DFT results

Compound; Symmetry; Theory; Remark; Magnetization M [μ_B/atom]; measured
sinhalite (MgAlBO4); -; DFT-r2SCAN; -; 0.00; -
dicalcium silicate (Ca2SiO4); Pbam; DFT-HSE06; -; 0.00; -
Bi8 Ca8 Rh1 Se32 Y7; C2/m; HSEsol; -; 0.00; -
Cr3 N1; C222_1; DFT-r2SCAN; -; 0.00; -
Cl4 Sr1 Zn1; I4_1/a; DFT-HSE06; -; 0.00; -
Ca1 Pd1 Zn1; Pnma; BEEF-vdW; -; 0.00; -
Bi1 S3 Sc1; R3c; r2SCAN+rVV10; -; 0.00; -
NaCl-type scandium phosphide; -; r2SCAN+rVV10; -; 0.00; -
B1 Ce1 Co4; P6/mmm; DFT-r2SCAN; -; 0.54; saturation moment per atom 0.298 μB (B1 Ce1 Co4 type)
Hf5Si4; P41212; DFT-PBEsol; -; 0.00; -
Ba1 Mn2 Nd1 O5; P4/mmm; DFT-r2SCAN; 4f moments left out; 0.00; -
SmRhIn; P-62m; DFT-r2SCAN; 4f moments left out; 0.00; -